DFT results

DFT-r2SCAN run on tungsten on the gallium site with added hydrogen near the interface of a-HfO₂ on a-InGaZnO₄, 1.4 Å into the amorphous InGaZnO4 from interface 1 (remark: one site in one model; includes a wider rearrangement of the stack; an unsure charge correction; not checked against measurements) finished: H binding energy with E_F at the valence band edge of a-InGaZnO₄ (free-atom reference, positive = bound) = 4.81 eV, energy gain on capture of a free H atom (positive if bound), Fermi level at the centre of the a-InGaZnO₄ gap = 4.06 eV, E_b(H) at E_F = E_C of a-InGaZnO₄ (vs. free H atom, E_b > 0 means bound) = 3.30 eV